DFT results

formula	space group	theory	formation energy [eV/atom]
NF3	I-43m, #217	rev-vdW-DF2	-0.52